Simulation summary

rev-vdW-DF2//r2SCAN+rVV10 run on TeEt2 adsorbed on α-cristobalite SiO2(101) with 4.9 single silanols per nm², molecular adsorption, coverage 0.61 nm⁻² (remark: the same calculation in r2SCAN+rVV10 missed its lab check) finished: binding energy to the surface (negative if bound) = -0.67 eV
rev-vdW-DF2 run on HfCp2Cl2 adsorbed on bare TiN(100), molecular adsorption, coverage 0.86 nm⁻² (remark: the same calculation in r2SCAN+rVV10 missed its lab check; the program warned about an electronic state) finished: binding energy to the surface (negative if bound) = -1.01 eV